First-principles data

According to r²SCAN+rVV10, the reaction CH4(g) → CH3* + H* (dissociative adsorption; CH3 goes to the In adatom and H to the N rest atom) at an adatom and the nearest rest atom (bare In and bare N) on clean (2×2)-reconstructed InN(000-1) with indium adatoms (A = 1.30 nm² per surface cell) has a transition-state interatomic distance of the C–In bond made in the reaction of 4.21 Å, a transition-state interatomic distance of the H–N bond made in the reaction of 1.29 Å, a transition-state interatomic distance of the C–H bond broken in the reaction of 1.29 Å and a lower bound on the TS imaginary frequency of 1385 cm⁻¹.

At the DFT-r2SCAN level, BN in the cubic F-43m structure with 1.56% of the B atoms replaced by C (1.3×10²¹ cm⁻³) (neutral dopants in a periodic supercell, lattice constants fixed at the undoped r2SCAN values, 3m site symmetry) (remark: not checked against measurements) shows a mean NN distance d<sub>NN</sub> of C of 1.605 Å, a shortest nearest-neighbour bond length at the carbon atom of 1.459 Å, a longest first-neighbour distance around the carbon atom of 2.043 Å, an off-site displacement of the carbon atom of 0.30 Å, a net magnetic moment per dopant of 1 Bohr magnetons and an average first-shell distance around the replaced atom in the undoped lattice of 1.563 Å.

At the r²SCAN+rVV10 level, one Ar atom in non-crystalline Y<sub>2</sub>O<sub>3</sub> (at one cell's bottleneck, in a ring of 5 Y and 5 O atoms, centred 1.61 Å from the nearest atom of the undisturbed glass, closest contact Ar to O 2.66 Å, at the transition state) (remark: a learned potential made the glass; bonds of the glass change; one of the path's saddles is unconfirmed, so the barrier may be too low; a lower path may be missing) shows an Ar Bader charge of -0.07 e, a maximum displacement d<sub>max</sub> of any glass atom of 1.39 Å and a strain energy stored in the glass of 2.62 eV.

According to r²SCAN on r²SCAN+rVV10 geometries, the reaction Sn-O + H2O → Sn-OH + H-O of one molecule with one Sn-O bond in amorphous SnO2 (at one 2.04 Å bond picked as typical, with the attacked Sn bonded to 7 O, and the leaving O to 3 Sn at angles of 109° and 133° to the bond) (remark: the same calculation in r2SCAN+rVV10 missed its lab check on reaction energies; a learned potential made the glass; other bonds change too; the search is unsure in glasses with a metal) has an overall reaction energy from the free gas molecule and guest-free glass to the product (negative if downhill) of 1.24 eV.

At the HISS level, Zn_Si near the a-SiO<sub>2</sub>/a-InGaZnO<sub>4</sub> interface (model 2) (1.6 Å into the amorphous SiO2 from interface 2, at a site bonded to 4 O, Fermi level at the VBM of amorphous InGaZnO4, against hcp Zn and Si) (remark: one site in one model; includes a wider rearrangement of the stack; not converged with the cell's size; a hybrid's energy for a metal is a doubtful reference; not checked against measurements) shows a formation energy (q = +2) of 4.84 eV, a formation energy (q = +1) of 5.76 eV, a formation energy (q = 0) of 7.66 eV and a formation energy (q = -2) of 11.04 eV.

At the DFT-r2SCAN level, B at the Σ13 (320)[001] symmetric tilt grain boundary in fcc Cu (one solute atom per 0.69 nm²) (remark: only its sign was checked against measurements) shows a change in Griffith work of interfacial separation per solute atom (Rice-Wang, negative if embrittling), solute at the energetically preferred site on either fracture surface of 0.51 eV and a segregation-induced change in ideal work of fracture per unit area, solute at its most stable site on either fracture surface of 0.12 J m-2.

According to HSE06-D3(BJ)//r²SCAN+rVV10, the reaction AlBr2* + F* + HBr(g) → AlBr3* + HF(g) at a top Al atom (originally bonded to 6 F) on α-AlF3(01-12) at its sixfold site (1.92 nm² cell) (remark: not checked against measurements; a state may be metastable) has a reaction energy ΔE for taking up the ligand of 1.53 eV.

At the LC-ωPBE-D3(BJ)/SMD//B3LYP-D4 with no outer waters and a literature proton hydration energy level, the aqueous half-reaction [Ce(NO3)(H2O)8]³⁺ + e⁻ ⇌ [Ce(NO3)(H2O)7]²⁺ + H2O (ligand, in any protonation state: nitrate) (remark: the same calculation in ωB97M-V/SMD missed its lab check; the method's mean absolute error on like measurements is 0.44 V) shows a standard redox potential (vs. SHE) of 3.34 V.

At the DFT-HSE06 level, Fe<sub>Li</sub> in ferroelectric LiNbO<sub>3</sub> (space group R3c) shows a nearest-neighbour Fe–O distance, charge state 0 of 2.04 Å, an iron displacement from the lattice site in the 0 charge state of 0.12 Å, a nearest-neighbour Fe–O distance, charge state -1 of 2.06 Å and an iron displacement from the lattice site in the -1 charge state of 0.16 Å.

At the DD-RSH-CAM level, K<sub>Ca</sub> in CaF<sub>2</sub> (space group Fm-3m) (remark: this method missed its lab check on levels) shows a 0–0 transition energy for electron capture starting from charge state 0 of 9.62 eV, a d<sub>FC</sub> (electron capture, initial charge state 0) of 3.46 eV, a mean energy of the phonons coupled to electron capture by a center of charge 0 of 63 meV, a Huang–Rhys factor S (lower bound, electron capture, q = 0) of 55.2, a classical ΔE<sub>b</sub> for nonradiative electron capture at charge 0 of 2.74 eV and an emission maximum assuming radiative electron capture by a center of charge 0 of 6.16 eV.

At the DFT-PBEsol level, a single additional P atom in RhSi (space group Pnma) (kick-out configuration on an Si site) (remark: not checked against measurements; a lower pair with a displaced host atom isn't counted; may not be converged with the cell's size; may depend on the cell's size; probably only metastable against splitting into two defects) shows a formation energy relative to the most stable P site in the extreme Rh-rich limit, where a native defect has zero formation energy of 4.68 eV, a formation energy relative to the most stable P site in the extreme Si-rich limit, where a native defect has zero formation energy of 1.67 eV and a formation energy relative to the most stable P site, at the midpoint of the chemical potential range of 3.18 eV.

According to HSE06 ΔSCF on r²SCAN geometries, an In atom (with a share of the trapped electrons; neighbours O at 2.12, 2.28, 2.34, 2.38 and 2.43 Å; nearest metal Zn at 2.77 Å; 2.74 Å from the defect) at interstitial H (charge -1; as a hydroxyl; nearest metals Zn at 2.5 Å, In at 2.5 Å, Zn at 2.5 Å, Zn at 2.6 Å and In at 2.7 Å) in amorphous In-Ga-Zn oxide (In:Ga:Zn = 2:1:3) (remark: not checked against measurements; a learned potential made the glass; it may ionize in a larger cell; metals trap two of the electrons, and in HSE06 such forms are almost never as stable as charge +1; without the cell's charged background, about 0.2 eV higher per unit of positive charge) has an In 3d core-level shift (CLS) from the mean In binding energy in the pristine film of -0.99 eV.

According to r²SCAN+rVV10//rev-vdW-DF2, the dissociation of adsorbed CH<sub>3</sub>CH<sub>2</sub>I into adsorbed C<sub>2</sub>H<sub>5</sub> and I on C<sub>6</sub>H<sub>6</sub>-precovered Mo(110) (1.7 C<sub>6</sub>H<sub>6</sub> per nm²) (in-plane cell area 1.75 nm²) (remark: the same calculation in rev-vdW-DF2 missed its lab check on clean surfaces' barriers; any barrier to entering the layer is left out; further bonds break past the saddle; the top lies below the separated reactants or products) has an apparent activation barrier, referenced to the gas-phase reactant of -1.43 eV.

According to PBEsol ΔSCF on HSE06 geometries, a Hf atom (bonded to 1 H at 1.90 Å and 7 O at 2.00 to 2.73 Å; bonded to the added H; 1.1 Å into the amorphous HfO2 from the interface) at interstitial H (charge -1; 0.2 Å into the amorphous HfO2 from the interface) in a stack of HfO<sub>2</sub> on Al<sub>2</sub>O<sub>3</sub> (both amorphous) (remark: atoms' shifts narrowly missed their lab check; one small model of the interface; includes a wider rearrangement of the stack; the frozen core made Hf's shifts 21% too large in test molecules) has a Hf 4f core-level shift (CLS) referenced to the same atom in the defect-free cell of -0.58 eV, an initial-state Hf 4f binding energy shift relative to the same atom in the defect-free structure of -0.53 eV and a final-state contribution to the Hf 4f core-level shift relative to the same atom without the defect of -0.05 eV.

According to RPBE on r²SCAN geometries, Re<sub>Ni</sub> in Ni<sub>2</sub>Si (space group Pnma) (most stable of the symmetry-inequivalent sites) (remark: not checked against measurements) has a dissolution energy of Re with elemental bulk Re and Ni as reference states of 0.95 eV.

According to DD-PBE0 on HSE06 geometries, W<sub>Ge</sub> in Ge (at the measured lattice, charge -1, spin 1/2, about D2d symmetry, nucleus: Ge with 4 Ge at 2.45 Å, 6.17 Å from the atom with the most spin, mean of 4 alike) (remark: the isotropic part lacks core polarization) has a ⁷³Ge isotropic HF parameter a of -1.41 MHz and a b(⁷³Ge) (hyperfine tensor with A∥ = a + 2b) of -0.21 MHz.

At the DFT-r2SCAN level, vacancy-mediated Li diffusion in HfC (space group Fm-3m) (Hf-site substitutional–vacancy pair, vacancy also on the Hf site) (remark: not checked against measurements) shows a binding energy of the solute–vacancy pair (positive values mean binding) of 2.37 eV.

According to DFT-r2SCAN, Na migration by the vacancy mechanism in V2AlC (space group P63/mmc) (on Al's site, paired with a vacancy of Al) has a magnetic moment of Na at the transition state of 0 Bohr magnetons, a relaxation volume at the saddle point of 8.1 Å3, a shortest Na–V separation in the transition-state geometry of 2.71 Å and a shortest Na–Al separation in the transition-state geometry of 2.83 Å.

At the DFT-r2SCAN level, the (Zn<sub>Ga</sub>–Si<sub>Ga</sub>) defect complex in GaAs (charge 0, Cs symmetry, local vibrational mode: the 2nd highest of 3) shows a Δω<sub>harm</sub> (²⁸Si→³⁰Si at defect Si) of -10.1 cm⁻¹.

According to DFT-PBEsol, Ar migration by the interstitial mechanism in zinc-blende InP (space group F-43m) (path: the lowest for long-range travel, charge 0) has a migration energy of 0.96 eV.

According to r²SCAN+rVV10 on rescaled rev-vdW-DF2 geometries, H migration at Ru(10-11) (toward the bulk) (weakest-bound H_ads of 10 per cell (15.1 atoms nm⁻²), starting in the first 2.15 Å below the surface and ending 2.15–4.3 Å below it, both at minimum-energy sites, coadsorbates staying on the surface) (remark: not checked against measurements; not the effective barrier, as the route passes a lower minimum that would trap the atom) has an energy of the saddle point relative to the starting site, without zero-point energy of 0.52 eV.

According to RPBE//rev-vdW-DF2, AlH(CH3)2 adsorbed on Al/Ir-terminated IrAl(110) precovered with 7.8 Cl per nm² (1.02 nm² cell) (remark: the same calculation in rev-vdW-DF2 missed its lab check on clean surfaces; an adsorbed state may be short-lived; it may split as it lands) has an adsorption energy, with more negative values meaning stronger binding of -0.70 eV.

At the ωB97M-V/SMD//B3LYP-D4 with no outer waters level, the aqueous conversion of [Y(NH2O)(H2O)6]²⁺ (distorted dodecahedral, singlet, ligand bound by 1 O on N and 1 amine N) to [Y(NH2OH)(OH)(H2O)6]²⁺ (dodecahedral, singlet, ligand bound by 1 O on N, protonated at amine N) (balanced by liquid water; ligand, in any protonation state: hydroxylamine) (remark: not checked against measurements) shows a ΔG⦵ at 25 °C of 7.4 kJ/mol.

According to RPBE + harmonic transition-state theory on rescaled r²SCAN geometries and vibrations, migration of the Cl interstitial in RuTi (space group Pm-3m) (P_Cl<sub>2</sub> = 1 bar, hypothetical dilute solution with compound formation suppressed) (remark: not checked against measurements) has a log10 permeability in atoms/(m·s) at 100 °C of -67.5, a log10 permeability in atoms/(m·s) at 400 °C of -29.6 and a log10 permeability in atoms/(m·s) at 800 °C of -11.9.

According to HISS + transition-state theory with r²SCAN prefactors, V_O in a-InGaZnO<sub>4</sub> (cooling rate 3 K/ps) (sample average) (remark: a learned potential made the glass; not checked against measurements) has a lg(D / cm² s⁻¹) at 100 °C, Fermi level at E<sub>C</sub>, with trapping at charge 0 of -26.2.

At the DFT-r2SCAN level, an N atom (bonded to 5 Ti at 2.04 to 2.20 Å; 2.3 Å from the defect's centre; in the electrode's outer plane) at Si on Al's site (2.2 Å into the amorphous Al2O3 from the electrode's outer plane) in a stack of metal-insulator-metal stack (amorphous Al<sub>2</sub>O<sub>3</sub>, TiN(001) electrodes, O excess of 5.2 atoms/nm²) (remark: one small model of the interface; the stack has a lower, rebuilt form) shows a N Bader charge (ground state) of -1.75 e.

At the ωB97M-V//ωB97X-D3(BJ) level, the product complex of the gas-phase abstraction Ga(CH3)3 + O → Ga(CH2)(CH3)2 + OH (triplet) (remark: not checked against measurements) shows a H(298 K) − ΣH(free reactants, 298 K) of -159.7 kJ/mol.

At the RPBE//rev-vdW-DF2 level, an adlayer of acac on Ir(100) (1.19 nm² cell, acac: acetylacetonate) (remark: not checked against measurements; at best metastable in rev-vdW-DF2; lies above a mixture of thinner and denser layers in rev-vdW-DF2) shows an adlayer formation energy per adsorbate at 4.2 nm⁻², from CH<sub>4</sub>(g), H<sub>2</sub>O(g) and H<sub>2</sub>(g) of 7.35 eV.

At the HSE06-D3(BJ) on r²SCAN+rVV10 geometries level, one He atom on free-standing graphene with a four-atom hole (one C and its three neighbours) (TS geometry for crossing the membrane) (remark: the spin state depends on the k-mesh) shows a total spin moment M<sub>s</sub> of 1 Bohr magnetons.

According to RPBE//r²SCAN+rVV10, the etch step (*Si)SiCl3 + Br(g) → *Si• + SiBrCl3(g) (Br• breaking the last Si-Si back bond; once the site has reacted with 2 Cl2) on Si(100)-(2×1) surface with every surface dimer terminated by one Cl per atom (surface area of 1.18 nm² per cell) (remark: not checked against measurements; includes the strain of a crowded layer; its electronic state is in doubt; without the halogen atom's spin-orbit coupling) has an E(adsorbed products) − E(separated reactants) of -5.11 eV.

At the LAK with a full core hole on r²SCAN geometries level, an O atom (neighbours Ga at 1.87 Å (which has 4 O), Zn at 1.93 Å (4 O), In at 2.23 Å (6 O); 1.43 Å from the defect) at an O vacancy (charge +2; the missing O was bonded to 2 Ga and 1 Zn; nearest metals Zn at 2.0 Å, Ga at 2.3 Å, Ga at 2.6 Å, In at 3.0 Å and Ga at 3.7 Å) in amorphous In-Ga-Zn oxide (In:Ga:Zn = 1:4:1) (1 eV broadening, energy scale calibrated to ZnO's measured peak) (remark: not checked against measurements; a learned potential made the glass; includes a lasting rearrangement of the glass) shows an O K-edge absorption cross section at the 1st of 3 peaks of 1.19 Mb, an O K-edge XAS peak cross-section (peak 2 of 3) of 0.78 Mb and a peak absorption cross section σ<sub>peak</sub> at the oxygen K edge (3rd peak out of 3) of 0.37 Mb.

At the r²SCAN+rVV10 level, the reaction O-SiHMe2* + H2O → O-SiMe2(OH)* + H2 (co-reactant's ligand exchange; following O-H* + SiH2Me2 → O-SiHMe2* + H2; the grafted Si is bonded to one O of the surface) on α-cristobalite SiO2(101) with 4.9 single silanols per nm² (1.63 nm² cell) shows an E<sub>HOMO</sub> (slab, vs. vacuum, before reaction) of -7.60 eV, an energy of the slab's lowest unoccupied state relative to the vacuum level before reaction of -1.40 eV and an outward dipole moment of the cell at the transition state relative to the unreacted surface of 0.08 e Å.